Computed values

r2SCAN+rVV10//rev-vdW-DF2 run on reaction MoCp(CO)2(NO)* → Mo(CO)2(NO)* + (Cp)* on Mo(110) precovered with 1.7 (Cp) per nm², 1.75 nm² cell (remark: the same calculation in rev-vdW-DF2 missed its lab check on clean surfaces' barriers; the barrier may be too high, as the path starts above the reactants' lowest state) finished: TS energy vs. gas-phase reactant = -3.93 eV
LDA run on ZrO₂:(Ga,Ta) in the polar Pca2₁ phase, on 3.12% and 3.12% of cation sites respectively, stress-free, one quasi-random Zr30GaTaO64 cell (remark: not checked against measurements) finished: average high-frequency dielectric constant ε_∞ = 5.51
transition-state theory on rev-vdW-DF2//r2SCAN+rVV10 run on MoO₃(010) (α phase, bare surface), ligand transfer O* + COF2 → O-COF* + F*, which hands F to a top Mo atom (originally bonded to 6 O), 1.29 nm² cell (remark: not checked against measurements; the slab may be too thin) finished: log10 r (r in s⁻¹ per free site) from the gas phase at 1 Torr, 150 °C = -14.6, log10 r (r in s⁻¹ per free site) from the gas phase at 1 Torr, 250 °C = -11.6, log10 r (r in s⁻¹ per free site) from the gas phase at 1 Torr, 350 °C = -9.5, log10 k (k in s⁻¹) at 150 °C, starting from the adsorbed state = -5.5, log10 k (k in s⁻¹) at 250 °C, starting from the adsorbed state = -2.3
r2SCAN + T-matrix run on cubic BAs (space group F-43m), Sb on B's site, charge +2 (remark: not checked against measurements) finished: resonance frequency for phonon scattering = 3.0 THz
r2SCAN with semicore states run on non-crystalline In–Ga–Zn oxide with [In]:[Ga]:[Zn] = 3:1:1, Ga atom (bonded to 4 O at 1.84 to 1.90 Å), defect-free, quenched sample 2 (remark: such values missed their lab check; a learned potential made the glass) finished: ⁷¹Ga quadrupolar coupling constant C_Q = -15.2 MHz
HISS run on an interstitial N2 molecule in amorphous In-Ga-Zn oxide (In:Ga:Zn = 4:1:1), at a site beside a void where it rests at charge 0 as an N2 molecule, with N bonded to no metal, and N bonded to no metal, Fermi level at the conduction band minimum, against N2 gas (remark: a learned potential made the glass; not checked against measurements; without dispersion; one site in one model) finished: formation energy of the defect in the 0 charge state = 0.72 eV
ωB97X-D3(BJ) run on gaseous WH2, name: tungsten dihydride finished: r(W-H) (center to ligand) = 1.721 angstrom, ∠H–W–H = 115 deg
PBEsol + defect scattering theory run on ruthenium monosilicide (RuSi) (space group Pm3̄m), Ti-for-Si substitution (Ti_Si) (remark: not checked against measurements) finished: dilute-limit defect resistivity per at.% = 8.96 μΩ cm per at.%
DD-PBE0 run on H interstitial in 3:1:2 (In:Ga:Zn) amorphous In-Ga-Zn oxide, 168-atom sample no. 2 (remark: a learned potential made the glass; not checked against measurements) finished: position of the (+1/-1) defect level below the bottom of the conduction band (energetically most favourable site for each charge, hydride centres only at -1) = -0.69 eV, energy separation E_C − E_T for the +1/-1 transition between the lowest-energy sites of the two charge states = -0.52 eV
r2SCAN+rVV10 run on magnesium-doped wurtzite ZnO (33.3% of cation sites), (0001) film at +2% biaxial strain, one quasi-random Zn32Mg16O48 cell, single domain finished: piezoelectric tensor component e33 at fixed internal coordinates = -0.41 C/m², internal-strain contribution to the piezoelectric constant e33 = 2.29 C/m², frozen-ion elastic constant C33 = 263 GPa
optB86b-vdW on r2SCAN geometries run on TaSi2 (space group P6222), Ge on Si's site (remark: not checked against measurements) finished: defect formation energy of dissolved Ge, chemical potentials fixed by bulk Ge and bulk Si = 0.43 eV
LDA run on wurtzite GaN with Zn on 8.33% of the cation sites and Si on 8.33% of the cation sites, stress-free, one quasi-random Ga40Zn4Si4N48 cell, single domain (remark: the same calculation in r2SCAN+rVV10 missed its lab check) finished: piezoelectric coefficient d33 = 2.7 pm/V, piezoelectric coefficient d31 = -1.5 pm/V, piezoelectric coefficient d15 = -3.3 pm/V, piezoelectric strain coefficient d33,f of a laterally clamped film, along c = 1.95 pm/V
r2SCAN-D4/SMD//B3LYP-D4 run on HBr-induced splitting of InCl₂(H₂O)-PH₂ (InP model cluster) at its In–P bond under aqueous conditions, 3 further explicit waters, etchant at 1 mol/L, its parts already together, a path on which the metal first binds the new group (remark: this method missed its lab check; the change with temperature is unreliable; the metal has fewer neighbors than in many solids, so may react far more easily than its film; the metal may hold too few waters; ωB97M-V's barriers on metals are below measured ones) finished: log10 k (Eyring, per bond, k in s⁻¹, 80 °C, 1 M preassociated etchant) = 7.3
HSE06//r2SCAN+rVV10 run on initially bare Ge(100), with buckled dimers (p(2×2)), after adsorbing 9.4 O per nm², reaction 1/2 O2(g) → O(surface), 1.28 nm² cell (remark: r2SCAN+rVV10 missed its lab check on metals; a rebuilt layer, which a real surface needn't reach) finished: mean ΔE_rxn from zero up to this coverage = -2.63 eV, ΔE_r averaged over the coverage interval starting at 6.2 nm⁻² and ending at this coverage = -2.71 eV
transition-state theory with Eckart tunneling on ωB97M-V//ωB97X-D3(BJ) run on homogeneous gas-phase protolytic reaction between MoOCl₄ and N₂H₄ producing MoO(NH₂NH)Cl₃ and HCl (remark: this method missed its lab check on rates; overstated, as the saddle lies below the reactants) finished: common logarithm of the limiting high-pressure reaction probability per collision at 100 °C = -0.6, common logarithm of the limiting high-pressure reaction probability per collision at 200 °C = -1.6, common logarithm of the limiting high-pressure reaction probability per collision at 300 °C = -2.3, common logarithm of the limiting high-pressure reaction probability per collision at 400 °C = -2.7
CCSD(T)//PBE0-D3(BJ) run on gas-phase reaction MoOF4 + H2 → Mo(O)HF3 + HF (remark: not checked against measurements) finished: one-step activation enthalpy at 298 K relative to the separated reactants = 164.5 kJ/mol
rev-vdW-DF2 run on Hf single atom on defective free-standing 1H-TaS₂ monolayer with one missing Ta atom, where it lands, in a periodic sheet of 47 atoms finished: Φ (atom side) = 5.06 eV
LAK on r2SCAN geometries run on InGaZnO₄ in a low-density amorphous state at 5.24 g/cm³, O atom (bonded to 2 In and 2 Zn; 3.39 Å from the defect) at interstitial H (charge -1; as a hydroxyl; nearest metals Zn at 2.5 Å, In at 2.7 Å, In at 2.9 Å, Zn at 3.0 Å and In at 3.4 Å) (remark: such values missed their lab check; a learned potential made the glass; the structure isn't a minimum in HSE06; it may ionize in a larger cell; metals trap two of the electrons, and in HSE06 such forms are almost never as stable as charge +1; the sign means little, as η is near 1) finished: C_Q(¹⁷O) = -2.59 MHz
r2SCAN+rVV10 run on C (space group P63/mmc), graphitic structure, in tension along [0001], other stresses relaxed finished: lateral strain normal to both the tensile axis and [21̄1̄0] at 15% elongation = 0.0 %, lateral strain normal to both the tensile axis and [21̄1̄0] at 17.5% elongation = 0.0 %, lateral strain normal to both the tensile axis and [21̄1̄0] at 20% elongation = 0.0 %, lateral strain normal to both the tensile axis and [21̄1̄0] at 22.5% elongation = 0.0 %
binary-encounter-Bethe (BEB) theory on Hartree-Fock orbitals with an ωB97M-V threshold run on gaseous TaCl5(CO), name: carbonylpentachlorotantalum (remark: not checked against measurements; its ionization threshold is unsure; Hartree-Fock's electronic state may differ from DFT's) finished: electron-impact total ionization cross section (TICS) at 12 eV = 0.121 Å², electron-impact total ionization cross section (TICS) at 15 eV = 1.61 Å², electron-impact total ionization cross section (TICS) at 20 eV = 6.39 Å², electron-impact total ionization cross section (TICS) at 30 eV = 13.2 Å², electron-impact total ionization cross section (TICS) at 50 eV = 19.1 Å², electron-impact total ionization cross section (TICS) at 70 eV = 20.4 Å²
RPBE-D3//r2SCAN+rVV10 run on Si₂Cl₆ on hydroxylated hexagonal La₂O₃(0001) at 10.0 OH nm⁻², coverage 0.83 per nm², reacted: split into Si2Cl5 (on O) and Cl (on La), 1 Si-Cl bond opened (remark: not checked against measurements; one of several forms of this termination; the surface is metastable, as it has a lower form; other products may be lower) finished: reactive adsorption energy E_ads vs. gas-phase adsorbate (more negative = stronger binding) = -2.89 eV
LDA run on wurtzite AlN co-doped with Ca (8.33% of cation sites) and Si (8.33% of cation sites), (0001) film at +1% biaxial strain, one quasi-random Al40Ca4Si4N48 cell, single domain (remark: not checked against measurements) finished: piezoelectric stress coefficient e33 = 1.87 C/m², piezoelectric stress coefficient e31 = -0.55 C/m², piezoelectric stress coefficient e15 = -0.34 C/m², thin-film piezoelectric stress constant e31,f (clamped) = -1.27 C/m²
binary-encounter-Bethe (BEB) theory on Hartree-Fock orbitals with an ωB97M-V threshold run on gaseous CH2FCF3, name: 1,1,1,2-tetrafluoroethane (remark: not checked against measurements; its ionization threshold is unsure) finished: electron-impact ionization rate constant (Maxwellian EEDF, T_e = 2 eV) = 1.3e-17 m³/s, electron-impact ionization rate constant (Maxwellian EEDF, T_e = 3 eV) = 2.2e-16 m³/s, electron-impact ionization rate constant (Maxwellian EEDF, T_e = 5 eV) = 2.8e-15 m³/s, electron-impact ionization rate constant (Maxwellian EEDF, T_e = 10 eV) = 2.5e-14 m³/s
B2GP-PLYP-D3(BJ)//ωB97X-D3(BJ) run on appearance of F⁺ from gaseous CHF₂CH₂ under electron impact (co-products: C₂H₃F + 2 e⁻), parent molecule: 2,2-difluoroethyl radical (remark: not checked against measurements) finished: 0 K thermochemical threshold energy = 19.62 eV